{"formula": "PdPtRu2Te8", "sg": "P-1", "xc": "r²SCAN+rVV10", "shear modulus [GPa]": 50, "Young's modulus [GPa]": 130}
{"formula": "O6SbTiV", "sg": "P4_2nm, tetragonal", "xc": "r²SCAN+U", "shear modulus [GPa]": 101, "Young's modulus [GPa]": 264}
{"formula": "InMoNbO7", "sg": "P2_1/m, monoclinic", "xc": "r²SCAN+rVV10", "shear modulus [GPa]": 41, "Young's modulus [GPa]": 107}
{"formula": "Nb2Se", "sg": "C2/m, monoclinic", "xc": "DFT-r2SCAN", "shear modulus [GPa]": 50, "Young's modulus [GPa]": 130}
{"formula": "BaO6SbTa", "sg": "P312, trigonal", "xc": "DFT-r2SCAN", "shear modulus [GPa]": 40, "Young's modulus [GPa]": 105}
{"formula": "HfZr3O8", "sg": "P-42m", "xc": "DFT-r2SCAN", "shear modulus [GPa]": 66, "Young's modulus [GPa]": 178}
{"formula": "L10-ordered IrMn", "xc": "DFT-r2SCAN", "shear modulus [GPa]": 151, "Young's modulus [GPa]": 369}
{"formula": "Ba2PdGe2Si", "sg": "Pmm2", "xc": "r²SCAN+rVV10", "shear modulus [GPa]": 34, "Young's modulus [GPa]": 85}
{"formula": "Ca6VMo5O24", "sg": "P-1", "xc": "r²SCAN+U", "shear modulus [GPa]": 39, "Young's modulus [GPa]": 102}
{"formula": "AlBiO6W", "sg": "P3, trigonal", "xc": "DFT-r2SCAN", "shear modulus [GPa]": 59, "Young's modulus [GPa]": 145}
{"formula": "Cd2Si2AsP3", "sg": "C2", "xc": "DFT-r2SCAN", "shear modulus [GPa]": 40, "Young's modulus [GPa]": 104}
{"formula": "C2MoTi", "sg": "P6_3/mmc, hexagonal", "xc": "DFT-r2SCAN", "shear modulus [GPa]": 220, "Young's modulus [GPa]": 535}